First-principles data

r²SCAN gives CrFeCuS4 (P4122, no. 91) a field gradient Vzz (Cr) of 0.48 ×10²¹ V/m², a field gradient's asymmetry (Cr) of 0.06, a quadrupole coupling size (Cr) of 1.75 MHz and a highest NQR line (Cr) of 0.878 MHz.
r²SCAN gives ZnSeO3 (Pnma) a field gradient Vzz (Zn) of -4.22 ×10²¹ V/m², a field gradient's asymmetry (Zn) of 0.75, a quadrupole coupling size (Zn) of 12.5 MHz, a highest NQR line (Zn) of 3.44 MHz, a field gradient Vzz (Se) of -36.8 ×10²¹ V/m² and a field gradient's asymmetry (Se) of 0.10.
r²SCAN gives MgW4Ir5 (P4/mmm) a field gradient Vzz (Mg) of 0.09 ×10²¹ V/m², a field gradient's asymmetry (Mg) of 0.00, a quadrupole coupling size (Mg) of 0.417 MHz and a highest NQR line (Mg) of 0.125 MHz.
r²SCAN predicts that WTiCe2N6 (P21/c, no. 14) has a field gradient Vzz (Ti) of 1.42 ×10²¹ V/m², a field gradient's asymmetry (Ti) of 0.69, a quadrupole coupling size (Ti) of 8.46 MHz, a highest NQR line (Ti) of 1.72 MHz, a field gradient Vzz (W) of 8.39 ×10²¹ V/m² and a field gradient's asymmetry (W) of 0.96.